Relaxed structures from a DFT study of interstitial C near the interface of amorphous HfO2 on amorphous InGaZn4O7

They can include metastable forms and reference structures, such as a clean host or a free molecule. Learned potentials proposed many of the starting structures, and made any amorphous part.

A periodic cell (CGa11Hf40In11O157Zn44, charge +3, net moment 1 μB), relaxed in r2SCAN:
264
Lattice="11 0 0 0 11 0 0 0 26.5684" pbc="T T T"
O 4.395 8.619 0.163
O 10.991 7.064 0.525
O 2.966 6.478 0.649
In 1.535 2.582 0.88
O 6.758 8.929 0.9
O 9.655 9.265 0.928
Zn 7.267 7.073 1.07
O 10.487 1.738 1.236
O 6.145 5.511 1.289
O 1.945 9.979 1.305
Zn 5.878 1.771 1.429
O 1.276 4.517 1.498
Zn 2.934 8.341 1.481
O 5.128 10.961 1.501
In 8.013 10.448 1.56
Zn 0.22 9.808 1.886
Zn 4.408 5.967 1.968
Zn 10 7.44 2.109
Zn 3.33 0.082 2.187
O 7.707 1.392 2.27
O 5.26 3.25 2.494
Zn 5.53 9.136 2.477
O 2.475 1.817 2.555
Ga 9.188 2.392 2.561
O 8.801 4.15 2.634
Zn 6.811 4.356 2.723
O 8.287 7.173 2.851
O 4.265 7.779 2.874
Zn 1.475 5.194 3.256
O 3.446 5.432 3.624
O 0.046 6.484 3.639
O 7.036 9.941 3.557
O 10.517 9.29 3.666
In 3.737 3.237 3.816
Zn 1.026 1.893 3.87
O 3.966 10.591 4.008
O 10.121 1.763 4.053
In 8.961 5.627 4.203
Zn 5.78 0.225 4.377
O 1.752 3.582 4.506
O 2.208 8.356 4.525
Zn 7.959 8.586 4.479
O 7.014 4.843 4.639
Ga 3.641 7.054 4.614
Ga 0.411 7.975 4.695
Zn 10.11 10.927 4.672
O 5.043 2.05 5.027
O 1.268 0.286 5.145
Ga 2.738 10.027 5.194
Zn 6.392 3.315 5.552
O 8.241 7.17 5.678
O 5.083 7.397 5.695
O 10.041 4.973 5.905
Zn 1.048 4.737 5.977
O 8.918 10.352 6.037
Zn 6.485 6.104 6.164
O 2.384 6.134 6.273
Zn 9.546 3.165 6.394
O 6.031 10.832 6.357
O 0.055 7.968 6.482
Ga 1.176 1.342 6.695
O 7.835 2.369 6.67
Zn 4.689 1.279 6.772
Zn 5.368 8.98 6.776
Ga 7.725 0.455 6.917
O 0.451 3.008 6.922
O 5.316 4.484 6.891
O 3.317 9.483 6.886
O 2.859 1.126 7.4
In 9.453 6.634 7.356
Zn 10.259 9.589 7.373
Zn 3.692 5.319 7.506
Zn 1.996 7.691 7.541
O 10.995 0.383 7.713
O 7.603 5.53 7.964
O 6.362 8.344 8.357
O 5.239 2.01 8.493
In 6.503 3.699 8.495
Ga 2.679 10.465 8.476
O 7.714 0.269 8.728
O 10.673 5.574 8.719
O 9.417 8.406 8.729
O 1.388 9.147 8.744
Zn 0.661 3.907 8.763
O 2.611 4.159 8.88
O 3.482 6.927 8.851
Zn 3.319 2.366 9.215
Ga 0.226 0.948 9.466
Zn 4.65 8.364 9.477
Zn 5.757 0.548 9.629
In 6.751 6.483 9.632
O 4.198 10.257 9.593
O 2.035 0.788 9.818
O 10.677 2.627 9.828
In 7.731 9.36 9.803
O 5.342 4.915 10.033
In 10.965 8.963 10.326
Zn 8.278 1.376 10.42
O 7.367 3.138 10.419
O 10.091 10.889 10.384
In 3.277 5.536 10.456
Ga 10.301 5.935 10.467
O 8.447 6.137 10.875
O 6.064 8.02 10.874
O 4.081 2.108 11.03
O 0.595 7.117 11.019
O 6.925 10.998 11.086
Zn 5.581 3.356 11.39
In 3.326 0.007 11.531
O 8.962 8.867 11.495
Zn 8.428 4.292 11.649
O 10.43 4.58 11.732
Zn 10.781 2.657 11.796
O 1.581 9.809 11.895
O 2.295 4.601 12.077
O 3.72 6.905 12.098
Zn 2.079 7.976 12.165
Zn 9.408 10.645 12.242
O 9.093 1.625 12.282
Zn 2.761 2.684 12.416
Zn 8.297 7.402 12.553
Ga 5.168 7.972 12.591
O 4.709 9.765 12.58
Zn 6.382 10.793 12.933
O 1.028 1.854 12.998
Zn 0.579 5.464 13.079
O 5.152 4.026 13.166
O 6.544 7.032 13.424
O 3.713 0.978 13.45
O 8.193 4.128 13.575
Zn 3.511 5.161 13.582
Zn 1.037 10.909 13.694
O 6.549 1.627 13.763
Ga 8.277 2.293 13.848
O 1.38 7.151 13.761
O 9.548 6.69 13.885
O 10.213 10.007 13.871
Zn 6.489 5.094 13.994
Zn 10.742 8.156 14.307
O 7.163 9.594 14.272
O 2.978 3.244 14.431
Zn 4.076 10.291 14.593
Hf 4.824 2.25 14.671
O 10.954 4.305 14.655
O 4.515 8.239 14.713
O 2.174 9.769 14.875
Hf 1.163 2.736 15.009
O 9.312 1.544 15.172
Hf 9.298 5.291 15.349
O 3.128 5.801 15.395
Hf 2.566 7.752 15.396
Hf 8.736 10.35 15.354
Hf 6.501 7.855 15.518
O 0.98 0.909 15.64
O 7.276 5.917 15.626
O 4.766 0.701 16.014
O 5.162 3.796 16.013
O 0.634 7.972 16.147
O 8.461 8.371 16.115
O 8.23 3.792 16.25
O 7.532 0.482 16.536
O 10.24 10.038 16.615
O 1.863 3.355 16.853
Hf 1.305 10.31 16.866
Hf 3.434 4.664 17.048
O 5.357 6.556 17.013
O 5.861 9.1 17.007
Hf 8.757 2.074 17.193
O 9.823 6.049 17.156
O 2.883 8.785 17.183
Hf 6.611 4.726 17.365
Hf 10.075 8.071 17.429
Hf 5.844 0.055 17.644
O 1.952 0.701 18.118
O 10.264 3.519 18.092
Hf 4.436 7.926 18.179
O 10.159 1.047 18.31
O 7.262 2.854 18.317
O 2.968 6.199 18.287
Hf 0.933 2.319 18.536
O 4.89 4.243 18.485
O 0.3 9.425 18.655
O 7.683 5.837 18.77
O 8.76 8.677 18.928
O 7.5 0.247 18.998
O 4.713 9.882 18.965
O 5.111 1.492 19.228
Hf 9.564 5.099 19.18
O 2.313 3.759 19.33
O 0.343 6.87 19.392
Hf 9.384 10.612 19.554
O 5.654 7.421 19.793
Hf 4.202 3.224 20.079
Hf 1.897 5.674 20.07
Hf 7.198 1.956 20.242
Hf 7.671 7.643 20.239
Hf 1.064 8.741 20.342
O 8.599 3.651 20.42
O 2.818 7.619 20.522
O 0.612 1.984 20.555
O 2.399 10.279 20.596
Hf 4.361 10.961 20.56
O 10.942 4.655 20.748
O 8.966 1.113 20.848
O 9.033 6.415 20.908
O 5.926 3.368 21.137
O 3.696 5.122 21.109
O 10.884 10.343 21.096
O 3.329 1.642 21.207
O 8.354 9.505 21.331
O 6.187 0.493 21.431
Hf 9.971 2.72 21.577
Hf 4.707 7.395 21.591
Hf 1.574 0.684 21.821
O 4.741 9.43 21.896
O 6.726 7.906 22.134
O 10.961 8.006 22.102
O 1.479 5.999 22.261
Hf 10.316 5.897 22.372
O 5.648 5.824 22.683
Hf 6.644 9.992 22.665
O 7.984 2.516 22.789
Hf 6.679 4.059 22.917
Hf 9.857 9.844 22.858
O 10.88 1.306 23.011
O 2.09 3.48 23.012
Hf 3.372 4.931 23.123
O 1.649 9.764 23.087
O 10.399 3.948 23.228
O 3.583 7.243 23.328
O 8.298 5.502 23.361
Hf 1.549 7.711 23.467
O 8.293 10.916 23.589
O 4.806 3.497 23.687
O 2.297 1.072 23.826
O 8.796 8.29 23.825
Hf 7.09 7.056 24.089
O 5.768 0.613 24.224
Hf 0.827 2.715 24.274
O 10.993 6.713 24.483
O 6.019 8.854 24.49
Hf 7.626 1.466 24.697
Hf 4.087 1.895 24.807
O 10.751 9.69 24.789
Zn 9.204 4.329 24.888
O 2.521 5.688 24.855
O 7.383 3.593 25.019
Hf 1.768 10.434 25.036
O 5.589 6.096 25.257
O 2.178 8.444 25.276
Hf 3.932 7.193 25.478
Hf 9.835 8.069 25.639
O 3.641 0.036 25.712
O 9.458 1.801 25.703
O 2.501 2.917 25.677
O 0.014 4.065 25.709
O 8.209 6.891 25.9
O 0.577 1.068 25.974
Hf 5.533 10.162 26.055
Zn 5.991 4.37 26.237
O 7.271 0.272 26.308
O 5.275 2.52 26.283
Hf 1.146 5.624 26.371
C 10.303 1.22 26.51

A periodic cell (CGa11Hf40In11O157Zn44, charge +4), relaxed in r2SCAN:
264
Lattice="11 0 0 0 11 0 0 0 26.5684" pbc="T T T"
O 4.382 8.595 0.182
O 0.004 7.085 0.528
O 2.949 6.445 0.643
In 1.827 2.595 0.886
O 6.743 8.888 0.918
O 9.669 9.352 0.892
Zn 7.286 7.032 1.068
O 10.508 1.756 1.247
O 6.134 5.485 1.273
O 1.939 9.946 1.349
Zn 5.856 1.749 1.427
O 1.261 4.465 1.465
Zn 2.926 8.303 1.502
O 5.138 10.928 1.528
In 7.978 10.406 1.594
Zn 0.225 9.718 1.942
Zn 4.404 5.939 1.97
Zn 10.005 7.349 2.106
Zn 3.347 10.997 2.233
O 7.695 1.368 2.256
O 5.215 3.238 2.463
Zn 5.563 9.055 2.531
O 2.519 1.762 2.591
Ga 9.142 2.375 2.624
O 8.775 4.125 2.659
Zn 6.779 4.341 2.724
O 8.299 7.124 2.81
O 4.253 7.74 2.889
Zn 1.473 5.148 3.231
O 3.437 5.4 3.62
O 0.057 6.434 3.641
O 7.039 9.916 3.586
O 10.489 9.234 3.698
Zn 1.035 1.87 3.861
In 3.764 3.234 3.877
O 10.139 1.693 4.019
O 3.969 10.563 4.051
In 8.916 5.639 4.216
Zn 5.78 0.21 4.38
O 1.751 3.553 4.499
O 2.196 8.338 4.519
O 6.975 4.838 4.636
Ga 3.613 7.015 4.638
Ga 0.411 7.92 4.704
Zn 8.034 8.75 4.702
Zn 10.168 10.888 4.716
O 5.072 2.034 5.035
O 1.255 0.262 5.152
Ga 2.724 9.997 5.215
Zn 6.424 3.3 5.584
O 8.225 7.169 5.694
O 5.055 7.375 5.713
O 10.018 4.967 5.904
Zn 1.029 4.735 5.958
O 8.903 10.275 6.02
O 2.382 6.121 6.246
Zn 6.462 6.096 6.172
Zn 9.545 3.173 6.449
O 6.035 10.804 6.36
O 0.056 7.932 6.49
O 7.859 2.324 6.638
Ga 1.169 1.346 6.694
Zn 4.696 1.254 6.776
Zn 5.345 8.959 6.786
Ga 7.733 0.423 6.916
O 0.46 3.019 6.922
O 5.293 4.462 6.888
O 3.296 9.449 6.905
O 2.854 1.104 7.377
In 9.434 6.623 7.371
Zn 10.326 9.562 7.419
Zn 3.675 5.315 7.507
Zn 1.986 7.687 7.546
O 10.931 0.419 7.68
O 7.577 5.517 7.965
O 6.351 8.336 8.36
O 5.224 1.997 8.494
In 6.454 3.71 8.523
Ga 2.662 10.462 8.478
O 7.711 0.26 8.724
O 10.662 5.566 8.72
O 9.407 8.395 8.737
O 1.316 9.182 8.705
Zn 0.66 3.909 8.772
O 3.45 6.936 8.847
O 2.606 4.16 8.878
Zn 3.304 2.363 9.213
Ga 0.197 0.953 9.446
Zn 4.641 8.36 9.484
Zn 5.745 0.537 9.631
In 6.745 6.487 9.639
O 4.174 10.251 9.595
O 2.01 0.796 9.795
O 10.657 2.632 9.821
In 7.729 9.359 9.804
O 5.322 4.926 10.039
Zn 8.264 1.381 10.415
O 7.346 3.142 10.425
In 10.954 8.968 10.353
O 10.074 10.892 10.375
In 3.255 5.545 10.457
Ga 10.297 5.938 10.467
O 8.443 6.142 10.875
O 6.057 8.027 10.876
O 4.064 2.108 11.026
O 0.604 7.115 11.006
O 6.917 10.998 11.081
Zn 5.566 3.353 11.402
In 3.312 0.016 11.53
O 8.96 8.872 11.501
Zn 8.422 4.295 11.648
O 10.424 4.584 11.732
Zn 10.773 2.66 11.79
O 1.57 9.812 11.882
O 2.284 4.606 12.079
O 3.714 6.911 12.095
Zn 2.077 7.983 12.165
Zn 9.393 10.657 12.24
O 9.083 1.634 12.275
Zn 2.752 2.692 12.42
Zn 8.288 7.406 12.555
Ga 5.158 7.982 12.594
O 4.697 9.776 12.576
Zn 6.372 10.8 12.93
O 1.018 1.862 13.001
Zn 0.572 5.472 13.078
O 5.142 4.033 13.168
O 3.7 0.99 13.448
O 6.535 7.037 13.423
O 8.188 4.137 13.575
Zn 3.506 5.173 13.577
Zn 1.025 10.925 13.698
O 6.54 1.635 13.754
Ga 8.269 2.301 13.842
O 1.37 7.162 13.758
O 9.544 6.699 13.882
O 10.208 10.019 13.866
Zn 6.485 5.099 13.992
Zn 10.734 8.168 14.301
O 7.158 9.6 14.264
O 2.974 3.256 14.437
Zn 4.067 10.301 14.589
Hf 4.818 2.258 14.666
O 10.95 4.319 14.657
O 4.507 8.251 14.706
O 2.163 9.786 14.873
Hf 1.157 2.75 15.008
O 9.307 1.553 15.164
Hf 9.295 5.303 15.347
Hf 8.729 10.36 15.345
O 3.124 5.817 15.387
Hf 2.556 7.766 15.389
Hf 6.496 7.862 15.509
O 7.274 5.926 15.624
O 0.971 0.928 15.652
O 4.759 0.708 16.009
O 5.165 3.805 16.009
O 0.626 7.985 16.145
O 8.456 8.38 16.11
O 8.231 3.802 16.249
O 7.524 0.496 16.523
O 10.231 10.053 16.613
O 1.859 3.374 16.856
Hf 1.299 10.324 16.866
Hf 3.438 4.677 17.032
O 5.35 6.561 17.006
O 5.856 9.107 16.997
Hf 8.758 2.079 17.182
O 9.819 6.061 17.162
O 2.875 8.795 17.179
Hf 6.608 4.737 17.355
Hf 10.065 8.087 17.421
Hf 5.842 0.059 17.629
O 1.956 0.711 18.121
O 10.257 3.524 18.094
Hf 4.43 7.935 18.168
O 10.164 1.059 18.305
O 7.271 2.869 18.315
O 2.968 6.205 18.282
Hf 0.939 2.331 18.525
O 4.89 4.251 18.478
O 0.289 9.443 18.659
O 7.675 5.853 18.772
O 8.755 8.691 18.926
O 7.511 0.257 18.983
O 4.715 9.888 18.957
O 5.117 1.5 19.221
Hf 9.556 5.105 19.167
O 2.317 3.76 19.339
O 0.358 6.893 19.408
Hf 9.394 10.624 19.544
O 5.653 7.433 19.783
Hf 4.205 3.232 20.067
Hf 1.909 5.683 20.059
Hf 7.199 1.958 20.22
Hf 7.668 7.644 20.219
Hf 1.067 8.747 20.337
O 8.582 3.671 20.445
O 2.829 7.635 20.516
Hf 4.367 10.967 20.549
O 0.614 1.992 20.551
O 2.404 10.289 20.584
O 10.944 4.663 20.723
O 8.969 1.124 20.844
O 9.041 6.431 20.89
O 5.933 3.367 21.131
O 3.714 5.145 21.1
O 10.892 10.356 21.106
O 3.339 1.643 21.204
O 8.36 9.518 21.339
O 6.198 0.494 21.417
Hf 9.973 2.729 21.567
Hf 4.71 7.411 21.575
Hf 1.581 0.693 21.8
O 4.745 9.44 21.895
O 6.733 7.91 22.129
O 10.968 8.024 22.115
O 1.486 6.012 22.243
Hf 10.334 5.914 22.333
O 5.652 5.824 22.672
Hf 6.649 9.996 22.654
O 8.007 2.513 22.824
Hf 9.842 9.855 22.849
Hf 6.717 4.063 22.881
O 10.905 1.351 23.023
O 2.16 3.505 22.962
Hf 3.45 4.963 23.115
O 1.694 9.759 23.081
O 10.431 3.98 23.197
O 8.306 5.516 23.345
O 3.602 7.236 23.328
Hf 1.562 7.698 23.461
O 8.29 10.933 23.603
O 4.859 3.503 23.684
O 2.309 1.088 23.818
O 8.798 8.313 23.837
Hf 7.088 7.066 24.087
O 5.766 0.613 24.184
Hf 0.889 2.78 24.208
O 0.001 6.735 24.501
O 6.015 8.853 24.497
Hf 7.568 1.456 24.708
Hf 4.118 1.877 24.747
Zn 9.211 4.394 24.847
O 2.5 5.695 24.832
O 10.765 9.737 24.792
O 7.44 3.581 25.048
Hf 1.779 10.422 24.998
O 5.586 6.082 25.242
O 2.199 8.454 25.268
Hf 3.928 7.176 25.487
O 2.559 2.97 25.623
Hf 9.834 8.106 25.646
O 3.643 0.046 25.714
O 10.996 4.052 25.677
O 9.447 1.655 25.828
O 8.225 6.893 25.89
O 0.618 1.186 26.015
Hf 5.517 10.13 26.084
O 5.313 2.477 26.243
Zn 6.015 4.351 26.22
O 7.255 0.232 26.308
Hf 1.124 5.619 26.344
C 10.443 1.506 26.541

A periodic cell (CGa11Hf40In11O157Zn44), relaxed in r2SCAN:
264
Lattice="11 0 0 0 11 0 0 0 26.5684" pbc="T T T"
O 10.847 7.012 0.586
O 3.017 6.616 0.67
O 6.371 8.885 0.821
In 1.431 2.539 0.961
O 9.28 9.08 0.978
Zn 7.233 7.173 1.132
O 1.999 9.891 1.177
O 6.191 5.544 1.317
Zn 5.888 1.96 1.441
O 1.37 4.555 1.405
O 5.381 0.076 1.491
Zn 0.05 10.341 1.645
In 7.801 10.459 1.57
Zn 2.731 8.268 1.815
Zn 3.437 0.164 1.908
Zn 4.436 5.913 1.993
O 10.89 1.57 2.051
Zn 9.966 7.688 2.226
O 7.789 1.439 2.259
O 2.644 1.833 2.495
Zn 5.401 9.199 2.61
O 5.379 3.32 2.661
O 8.923 4.123 2.68
Zn 6.947 4.4 2.724
Ga 9.286 2.344 2.772
O 8.217 7.186 2.902
O 4.268 7.712 2.855
Zn 1.401 5.188 3.202
O 10.623 9.421 3.494
O 3.398 5.396 3.589
O 0.038 6.556 3.605
O 6.998 9.927 3.564
Zn 0.964 1.814 3.772
In 3.7 3.216 3.801
O 4.039 10.493 3.814
In 9.022 5.65 4.203
Zn 5.776 0.286 4.369
O 1.642 3.555 4.381
O 2.241 8.342 4.374
O 9.931 1.854 4.514
Zn 7.854 8.538 4.509
Ga 0.429 8.075 4.615
O 7.094 4.828 4.663
Ga 3.61 6.95 4.671
Zn 10.072 10.911 4.655
O 4.988 2.019 5.044
O 1.336 0.283 5.071
Ga 2.797 10.02 5.062
Zn 6.371 3.297 5.486
O 5.129 7.368 5.627
O 8.27 7.163 5.707
Zn 1.075 4.683 5.921
O 10.086 4.95 5.896
O 8.888 10.296 6.024
Zn 9.593 3.037 6.131
O 2.449 6.111 6.208
Zn 6.525 6.068 6.167
O 6.023 10.812 6.344
O 0.115 7.995 6.417
Ga 1.208 1.313 6.638
O 7.79 2.368 6.72
Zn 5.382 8.948 6.721
Zn 4.706 1.272 6.804
O 3.313 9.449 6.785
Ga 7.723 0.449 6.891
O 0.507 2.978 6.916
O 5.353 4.454 6.886
In 9.512 6.572 7.334
Zn 10.245 9.565 7.313
O 2.875 1.083 7.399
Zn 3.717 5.25 7.501
Zn 2.027 7.674 7.482
O 0.059 0.324 7.693
O 7.671 5.476 7.95
O 6.384 8.288 8.302
In 6.635 3.59 8.406
Ga 2.711 10.425 8.43
O 5.247 1.978 8.539
O 7.742 0.218 8.713
Zn 0.662 3.851 8.716
O 10.731 5.553 8.739
O 9.462 8.375 8.702
O 3.492 6.87 8.822
O 1.471 9.078 8.768
O 2.627 4.116 8.873
Zn 3.333 2.328 9.219
Ga 0.274 0.905 9.444
Zn 4.674 8.307 9.386
O 4.245 10.207 9.548
Zn 5.822 0.467 9.576
In 6.766 6.393 9.586
O 2.079 0.731 9.819
In 7.746 9.293 9.755
O 10.756 2.579 9.884
O 5.356 4.86 10.035
In 10.966 8.905 10.261
Zn 8.32 1.332 10.407
O 7.401 3.085 10.422
In 3.301 5.472 10.434
O 10.148 10.852 10.398
Ga 10.323 5.868 10.48
O 6.097 7.968 10.813
O 8.463 6.083 10.881
O 4.041 2.104 11.082
O 0.584 7.087 11.057
O 6.972 10.955 11.092
Zn 5.591 3.322 11.344
O 8.966 8.824 11.478
In 3.408 10.989 11.492
Zn 8.448 4.229 11.64
Zn 10.827 2.598 11.845
O 10.45 4.53 11.775
O 1.664 9.793 11.907
O 2.289 4.584 12.109
O 3.754 6.86 12.111
Zn 2.117 7.936 12.093
Zn 9.375 10.59 12.227
O 9.126 1.588 12.3
Zn 2.752 2.657 12.478
Zn 8.293 7.349 12.514
Ga 5.213 7.954 12.482
O 4.747 9.728 12.559
Zn 6.404 10.767 12.936
Zn 0.626 5.487 13.065
O 1.018 1.784 13.173
O 5.176 4 13.154
O 6.523 7.056 13.445
O 3.77 0.938 13.493
Zn 1.057 10.796 13.548
O 8.206 4.101 13.586
Zn 3.557 5.168 13.551
O 1.395 7.232 13.74
O 6.572 1.596 13.787
Ga 8.295 2.257 13.849
O 9.552 6.675 13.856
O 10.219 10.002 13.88
Zn 6.485 5.086 13.999
Zn 10.72 8.144 14.315
O 7.17 9.613 14.332
O 3.004 3.221 14.453
Hf 4.861 2.252 14.685
O 0.014 4.331 14.685
Zn 4.082 10.333 14.656
O 4.495 8.371 14.823
O 2.091 9.976 15.018
Hf 1.177 2.77 15.098
O 9.307 1.505 15.186
Hf 9.285 5.265 15.295
O 3.16 5.892 15.336
Hf 2.558 7.826 15.377
Hf 8.769 10.331 15.408
Hf 6.516 7.883 15.538
O 7.276 5.923 15.619
O 5.223 3.845 15.972
O 4.818 0.754 16.087
O 0.638 7.899 16.133
O 8.481 8.349 16.129
O 8.243 3.767 16.242
O 0.833 1.256 16.294
O 10.293 9.995 16.649
O 7.601 0.431 16.651
O 1.993 3.488 16.867
Hf 3.527 4.79 17.002
O 5.333 6.548 17.007
Hf 1.318 10.347 17.007
O 9.778 6.004 17.09
O 5.906 9.088 17.095
Hf 8.822 2.074 17.22
O 2.877 8.795 17.206
Hf 6.655 4.697 17.357
Hf 10.134 7.995 17.464
Hf 5.873 0.067 17.729
O 10.319 3.482 18.047
Hf 4.448 7.942 18.193
O 7.293 2.827 18.322
O 2.979 6.229 18.316
O 2.091 0.566 18.39
O 10.152 1 18.397
Hf 1.015 2.24 18.414
O 4.923 4.261 18.452
O 7.692 5.856 18.745
O 0.389 9.314 18.674
O 8.772 8.65 18.922
O 4.675 9.892 19.025
O 7.451 0.221 19.13
Hf 9.625 5.097 19.122
O 0.221 6.694 19.179
O 5.123 1.495 19.254
O 2.291 3.747 19.325
Hf 9.343 10.591 19.613
O 5.578 7.365 19.836
Hf 4.193 3.236 20.029
Hf 1.826 5.647 20.023
Hf 7.645 7.567 20.175
Hf 7.204 2 20.346
O 8.662 3.622 20.357
Hf 1.121 8.827 20.426
O 0.671 1.979 20.516
O 2.738 7.551 20.593
Hf 4.367 10.986 20.638
O 10.947 4.642 20.71
O 8.969 1.114 20.905
O 8.987 6.358 20.885
O 2.443 10.252 21.015
O 5.894 3.48 21.088
O 10.913 10.38 21.078
O 3.372 1.712 21.205
O 3.577 5.006 21.189
O 8.437 9.499 21.333
O 6.146 0.547 21.51
Hf 10.06 2.726 21.481
Hf 4.658 7.377 21.68
O 0.006 7.916 21.938
O 4.828 9.393 21.882
Hf 1.649 0.864 21.993
O 6.796 7.878 22.085
O 1.373 5.833 22.321
Hf 10.183 5.851 22.414
Hf 6.766 9.941 22.576
O 7.776 2.566 22.677
O 5.63 5.945 22.798
Hf 9.953 9.976 22.869
O 10.841 1.185 23.003
O 1.809 2.985 23.012
Hf 6.494 4.108 22.955
Hf 2.895 4.588 23.06
O 10.302 3.91 23.171
O 8.249 5.531 23.393
O 3.433 7.425 23.362
Hf 1.394 7.62 23.494
O 1.011 9.653 23.538
O 8.297 10.991 23.485
O 4.59 3.533 23.653
O 2.724 0.555 23.839
O 8.99 8.366 23.842
Hf 7.089 7.14 24.095
O 5.638 0.784 24.424
O 10.844 6.622 24.422
O 6.371 9.052 24.426
Hf 0.33 2.589 24.523
Hf 7.699 1.552 24.603
O 2.5 5.569 24.821
Hf 3.978 1.978 24.92
Zn 9.034 4.306 24.935
O 7.135 3.659 24.957
O 9.455 2.174 25.196
O 5.59 6.322 25.339
Hf 2.281 10.172 25.331
O 10.175 10.19 25.336
Hf 3.805 7.124 25.422
O 1.714 8.124 25.444
O 2.132 2.795 25.612
O 4.006 9.092 25.571
O 10.851 4.238 25.743
O 0.664 0.724 25.81
Hf 9.733 8.046 25.753
O 8.156 6.913 25.91
Hf 5.591 10.352 26.005
O 7.416 0.317 26.225
O 3.647 0.429 26.245
C 10.776 10.847 26.239
Zn 5.91 4.503 26.259
O 5.005 2.805 26.438
Hf 1.071 5.705 26.357
